DFT results

Formula; Space group; Case; Theory; Result
Ge; Fd-3m; ordered alloy with Si on 1 of 2 Ge sites, neutral GeSi cell of symmetry F-43m, in tension along [111], other stresses relaxed; r2SCAN; "transverse strain along [1-10] at 15% tensile strain -1.2 %; transverse strain along [1-10] at 17.5% tensile strain -1.3 %; transverse strain along [1-10] at 20% tensile strain -1.4 %; transverse strain along [1-10] at 22.5% tensile strain -1.3 %"
aqueous [Zn(HS)(H2O)4]⁺ ion; -; "distorted trigonal bipyramidal, singlet; ligand, in any protonation state: sulfide"; B3LYP-D4/C-PCM with no outer waters; "bond length r(O-H) at the H bearing the most positive charge 0.972 Å; zero-point energy 278.9 kJ mol⁻¹; Zn coordination number 5"